Simulation summary

* gaseous InH3(NH3), name: amminetrihydridoindium: ωB97X-D3(BJ) Hirshfeld charge q(In) 0.28 e, Hirshfeld charge q per single-atom H ligand on the central In -0.17 e, net charge on the ammine ligand from Hirshfeld population analysis 0.25 e
* gaseous InBr, name: indium monobromide: ωB97X-D3(BJ) Hirshfeld charge q(In) 0.34 e, Hirshfeld charge q(Br) -0.34 e
* gaseous In(O)Me⁻, doublet, anion of: methyloxoindium: ωB97X-D3(BJ) Hirshfeld charge q(In) 0.04 e, Hirshfeld charge q(O) -0.70 e, Hirshfeld charge on the CH₃ ligand -0.34 e, Hirshfeld spin on In 0.53, Hirshfeld spin on O 0.30, Hirshfeld spin population on the methyl ligand 0.17
* gaseous In(O2CH)⁻, doublet, anion of: (formato)indium: ωB97X-D3(BJ) Hirshfeld charge q(In) -0.36 e, Hirshfeld charge on the formato ligand -0.64 e, Hirshfeld spin on In 0.94, Hirshfeld spin population on the formato ligand 0.06
* gaseous InCl2(NHtBu), name: (tert-butylamido)dichloroindium: ωB97X-D3(BJ) Hirshfeld charge q(In) 0.64 e, per-atom Cl Hirshfeld charge -0.25 e, Hirshfeld charge on the tert-butylamido ligand -0.12 e
* gaseous In(SiH3)3⁻, doublet, anion of: tris(silyl)indium: ωB97X-D3(BJ) Hirshfeld charge q(In) -0.05 e, Hirshfeld charge on each silyl ligand -0.32 e, Hirshfeld spin on In 0.66, Hirshfeld spin population on each silyl ligand 0.11
* gaseous InO(OH), name: hydroxooxoindium: ωB97X-D3(BJ) Hirshfeld charge q(In) 0.78 e, partial charge (Hirshfeld) of the lone O on central In -0.54 e, Hirshfeld charge on the OH ligand -0.24 e
* gaseous InCl2(dmp)⁺, doublet, cation of: dichloro(3-dimethylaminopropyl)indium: ωB97X-D3(BJ) Hirshfeld charge q(In) 0.64 e, per-atom Cl Hirshfeld charge -0.17 e, Hirshfeld charge on the 3-dimethylaminopropyl ligand 0.71 e, Hirshfeld spin on In 0.12, Hirshfeld spin population ρ_spin of each Cl 0.05, Hirshfeld spin population on the 3-dimethylaminopropyl ligand 0.79
* gaseous In(NH2)3⁺, doublet, cation of: triamidoindium: ωB97X-D3(BJ) Hirshfeld charge q(In) 0.87 e, minimum q_Hirshfeld among the NH₂ ligands -0.10 e, highest Hirshfeld charge on an NH2 ligand 0.32 e, Hirshfeld spin on In 0.02, min. Hirshfeld spin pop., single NH2 ligand 0.01, maximum integrated Hirshfeld spin density on one amido group 0.96
* gaseous InCl(OH), name: chloro(hydroxo)indium: ωB97X-D3(BJ) Hirshfeld charge q(In) 0.54 e, Hirshfeld charge q(Cl) -0.28 e, Hirshfeld charge on the OH ligand -0.27 e, Hirshfeld spin on In 0.67, Hirshfeld spin on Cl 0.15, OH ligand Hirshfeld spin population 0.18
* gaseous InMe2F, name: fluorodimethylindium: ωB97X-D3(BJ) Hirshfeld charge q(In) 0.70 e, Hirshfeld charge on each CH3 ligand -0.15 e, Hirshfeld charge q(F) -0.41 e
* gaseous InMe(dmae)⁻, singlet, anion of: (2-dimethylaminoethoxo)(methyl)indium: ωB97X-D3(BJ) Hirshfeld charge q(In) -0.06 e, Hirshfeld charge on the CH₃ ligand -0.41 e, Hirshfeld charge on the 2-dimethylaminoethoxo ligand -0.52 e
* gaseous In(OEt)3⁺, doublet, cation of: triethoxoindium: ωB97X-D3(BJ) Hirshfeld charge q(In) 0.81 e, least positive Hirshfeld charge on one ethoxo ligand -0.08 e, most positive Hirshfeld charge on one ethoxo ligand 0.36 e, Hirshfeld spin on In 0.01, lowest Hirshfeld spin population on one ethoxo ligand 0.00, highest Hirshfeld spin population on one ethoxo ligand 0.98
* gaseous InMe(NMe2)2, name: bis(dimethylamido)(methyl)indium: ωB97X-D3(BJ) Hirshfeld charge q(In) 0.63 e, Hirshfeld charge on the CH₃ ligand -0.16 e, Hirshfeld partial charge on each N(CH3)2 ligand -0.24 e
* gaseous In(OiPr), name: isopropoxoindium: ωB97X-D3(BJ) Hirshfeld charge q(In) 0.35 e, total Hirshfeld charge of the OCH(CH₃)₂ fragment -0.36 e
* gaseous InMe2(vinyl)⁺, doublet, cation of: dimethyl(vinyl)indium: ωB97X-D3(BJ) Hirshfeld charge q(In) 0.79 e, least positive q_Hirshfeld on one Me ligand -0.01 e, highest signed partial charge on one Me ligand (Hirshfeld partitioning) 0.22 e, Hirshfeld (stockholder) charge on the ethenyl ligand 0.00 e, Hirshfeld spin on In 0.14, lowest integrated Hirshfeld spin density on a single CH3 ligand 0.05
* gaseous InCl2, name: indium dichloride: ωB97X-D3(BJ) Hirshfeld charge q(In) 0.52 e, per-atom Cl Hirshfeld charge -0.26 e, Hirshfeld spin on In 0.68, Hirshfeld spin population ρ_spin of each Cl 0.16
* gaseous InMe(NMe2)⁻, singlet, anion of: (dimethylamido)(methyl)indium: ωB97X-D3(BJ) Hirshfeld charge q(In) -0.09 e, Hirshfeld charge on the CH₃ ligand -0.41 e, Hirshfeld (stockholder) charge on the dimethylamido moiety -0.51 e
* gaseous InH3(AsH3), name: (arsine)trihydridoindium: ωB97X-D3(BJ) Hirshfeld charge q(In) 0.25 e, Hirshfeld charge q per single-atom H ligand on the central In -0.16 e, Hirshfeld charge on the arsine ligand 0.24 e
* gaseous InH2(NiPr2), name: (diisopropylamido)dihydridoindium: ωB97X-D3(BJ) Hirshfeld charge q(In) 0.47 e, Hirshfeld charge q per single-atom H ligand on the central In -0.14 e, Hirshfeld charge on the diisopropylamido ligand -0.18 e
* gaseous InCl2(NEtMe), name: dichloro(ethylmethylamido)indium: ωB97X-D3(BJ) Hirshfeld charge q(In) 0.64 e, lowest net atomic charge on Cl from Hirshfeld population analysis -0.27 e, maximum Hirshfeld partial charge among the Cl atoms -0.25 e, stockholder (Hirshfeld) charge on the ethyl(methyl)amido ligand -0.13 e
* gaseous InMeI2⁺, doublet, cation of: diiodo(methyl)indium: ωB97X-D3(BJ) Hirshfeld charge q(In) 0.66 e, Hirshfeld charge on the CH₃ ligand 0.04 e, per-atom I Hirshfeld charge 0.15 e, Hirshfeld spin on In 0.01, Hirshfeld spin population on the methyl ligand 0.00, Hirshfeld spin population ρ_spin of each I 0.50
* gaseous InMe2I⁻, doublet, anion of: iododimethylindium: ωB97X-D3(BJ) Hirshfeld charge q(In) 0.12 e, Hirshfeld charge on each CH3 ligand -0.33 e, Hirshfeld charge q(I) -0.47 e, Hirshfeld spin on In 0.70, unpaired spin population on each methyl ligand from Hirshfeld analysis 0.11, Hirshfeld spin on I 0.07
* gaseous InH(OtBu), name: (tert-butoxo)hydridoindium: ωB97X-D3(BJ) Hirshfeld charge q(In) 0.41 e, partial charge (Hirshfeld) of the lone H on central In -0.13 e, Hirshfeld (stockholder) charge of the t-butoxy moiety -0.28 e, Hirshfeld spin on In 0.67, Hirshfeld atomic spin population of the lone hydrogen atom on the central indium 0.18, tert-butoxo ligand spin population (Hirshfeld analysis) 0.15